[the study of doping limits (r2SCAN+rVV10, against HSE06's band edges)] ordered Bi₂Te₂.₅S₀.₅ [R-3m, #166]: E_C − E_F at the n-type doping limit = -0.26 eV
[the study of doping limits (r2SCAN+rVV10, against HSE06's band edges)] CuAlSnS₄ [Imma, #74]: E_C − E_F at the n-type doping limit = -0.06 eV, Fermi-level limit for hole doping, measured upward from the top of the valence band = 0.53 eV